Computed values

Within PBEsol, Cd2HfGeO6 in R3 (at 4 GPa) is found to have a unit-cell edge length a of 5.377 Å, a length of lattice vector c of 13.40 Å, a density of 8.489 g/cm3, a nearest-neighbor distance averaged over all atoms of 1.969 Å and an avg. NN distance at the Cd site (6 neighbors) of 2.448 Å.